DFT results

Crystal  System  Functional  Remark  Result
H2O2 adsorbed on bare wurtzite ZnO(10-10)  coverage 0.75 per nm², intact  RPBE-D3//r²SCAN+rVV10  -  binding energy to the surface (negative if bound) -1.49 eV
H2 adsorbed on Ir(111) precovered with 7.8 Cl per nm²  1.03 nm² cell  r²SCAN+rVV10//rev-vdW-DF2  the same calculation in rev-vdW-DF2 missed its lab check on clean surfaces; the search may have missed a lower arrangement of the layer  ΔE$_{ads}$ (negative for stable adsorption) -0.36 eV
EtSH adsorbed on α-cristobalite SiO2(101) with 4.9 Cl per nm²  associative (non-dissociative) adsorption at 0.61 nm⁻²  rev-vdW-DF2//r²SCAN+rVV10  not checked against measurements  binding energy to the surface (negative if bound) -0.26 eV
cyclo[C(CHCH3)CHCHCHCH] adsorbed on Co/Si-terminated CoSi2(110)  -  RPBE//rev-vdW-DF2  the same calculation in rev-vdW-DF2 missed its lab check  ΔE$_{ads}$ (negative for stable adsorption) -0.53 eV; ΔE$_{form}$ (ref. CH$_4$(g) and H$_2$(g)) 8.50 eV